Compound; System; Functional; Remark; Result
clean Si(001)-(2×1) with the top three layers replaced by Ge; reaction AsH3(g) → AsH2* + H* (dissociative adsorption) at the two atoms of one dimer (bare Ge and bare Ge), periodic surface cell, 2.36 nm²; r²SCAN+rVV10; this method missed its lab check on barriers; "E_a from the adsorbed state 0.78 eV; energy of the transition state above the separated reactants -0.06 eV; reverse barrier height E_b,rev 1.67 eV"
α-Al2O3(0001), hydroxylated, 15.3 bridging OH groups/nm²; "reaction O-AlMe2* + H2O → O-AlMe(OH)* + CH4 (co-reactant's ligand exchange; following O-H* + AlMe3 → O-AlMe2* + CH4; the grafted Al is bonded to one O and one OH of the surface), periodic surface cell, 1.37 nm²"; RPBE//r²SCAN+rVV10; r2SCAN+rVV10 missed its lab check on barriers; "E_a from the adsorbed state 0.74 eV; energy of the transition state above the separated reactants 0.47 eV; E_a,rev (from adsorbed products) 1.85 eV"
Si(110), with one H on each top Si atom; reaction B2H6 → B2H5* + H* (opening one of the surface's Si-Si bonds), 1.25 nm² cell; HSE06-D3(BJ)//r²SCAN+rVV10; r2SCAN+rVV10 missed its lab check on barriers; "activation barrier relative to the adsorbed state 2.78 eV; saddle-point energy relative to the isolated reactants 2.55 eV"
amorphous SiO2 surface with an OH density of 4.1 nm⁻²; "reaction ethanedithiol → C2H5S2* + H* (by S-H scission, opening one of the surface's Si-O bonds; ethanedithiol = 1,2-ethanedithiol), simulation cell cross-section 1.45 nm²"; r²SCAN+rVV10; "this method missed its lab check on barriers; one patch of a glass that a learned potential made; the slab has a lower form"; "activation barrier relative to the adsorbed state 1.46 eV; saddle-point energy relative to the isolated reactants 0.57 eV"